HSE03 gives a (100) slab of Ca3Mg2Al7 (#12) (9.2 Å film) a vacuum work function of 3.42 eV.
SCAN+rVV10 predicts that the (100) surface of LaRu2Si2N (I4/mmm) (8.1 Å film) has a vacuum work function of 4.36 eV.
N12 gives a slab model of the (010) surface of Co2Ni3As2 (about 11 Å thick (on the ordered crystal's own axes), with Mn for the outermost Co) a vacuum work function of 3.40 eV.
DFT (PBEsol) predicts that a (100) slab of RuIn3 (#62) (10.9 Å film) has a vacuum work function of 4.31 eV.
HSE06 hybrid DFT predicts that a (10-10) slab of Ni5Al (#189) (3.7 Å film) (remark: doubtful) has a vacuum work function of 4.21 eV.
r2SCAN meta-GGA gives a slab model of the (0001) surface of Mn2Ga2Si (about 10 Å thick (on the ordered crystal's own axes), with In for the outermost Ga) (remark: doubtful) a vacuum work function of 4.23 eV.
DFT (PBEsol) predicts that a (110) slab of L21 VCo2Ga (4.0 Å film) has a vacuum work function of 4.73 eV.
HSE03 predicts that a slab model of the (11-20) surface of LaIrZn (about 11 Å thick, with Ru for the outermost Ir) has a vacuum work function of 3.23 eV.
DFT (PBEsol) predicts that a (100) slab of ScZr2Au6 (#12) (4.3 Å film) has a vacuum work function of 3.65 eV.
HSE06 hybrid DFT predicts that a (001) slab of Mg2InBi (#59) (10.5 Å film) has a vacuum work function of 3.61 eV.
r2SCAN+SOC gives a (110) slab of RhPtGe (#216) (8.1 Å film) a vacuum work function of 4.92 eV.
HSE06 hybrid DFT gives a (001) slab of ZrAuGa (#62) (11.8 Å film) a vacuum work function of 4.05 eV.
AM05 predicts that a (100) slab of YRh2GaSi (#129) (6.1 Å film) has a vacuum work function of 3.83 eV.
DFT (PBEsol) predicts that a (11-20) slab of Co5Cu (#187) (4.9 Å film) has a vacuum work function of 4.56 eV.
r2SCAN+rVV10 predicts that the (010) surface of ScCoTiSi2 (C2/m) (5.8 Å film) has a vacuum work function of 4.20 eV.
r2SCAN meta-GGA gives a (11-20) slab of Sc2N (#166) (8.0 Å film) a vacuum work function of 3.16 eV.
r2SCAN meta-GGA predicts that a slab model of the (10-10) surface of Ti3Pd3Ge2Si (about 11 Å thick (on the ordered crystal's own axes), with Pt for the outermost Ge) (remark: doubtful) has a vacuum work function of 4.23 eV.
DFT (PBEsol) gives a (010) slab of CrZrTaC3 (#44) (6.7 Å film) a vacuum work function of 3.81 eV.
DFT (PBEsol) predicts that a (001) slab of UMn4P2 (#136) (7.1 Å film) has a vacuum work function of 3.92 eV.
DFT-LDA gives a (0001) slab of Co2AlGe2 (#164) (4.7 Å film) a vacuum work function of 5.12 eV.
r2SCAN meta-GGA gives a (001) slab of PtAg2 (#10) (12.3 Å film) (remark: doubtful) a vacuum work function of 4.54 eV.
DFT (PBEsol) gives a (100) slab of SrRhPdP2 (#119) (4.1 Å film) a vacuum work function of 3.54 eV.
DFT (PBEsol) predicts that the (11-20) surface of Sc4InAl (P-6m2) (4.9 Å film) has a vacuum work function of 3.55 eV.
HSEsol predicts that a (110) slab of MnCo3Ga4 (#123) (7.9 Å film) (remark: doubtful) has a vacuum work function of 4.37 eV.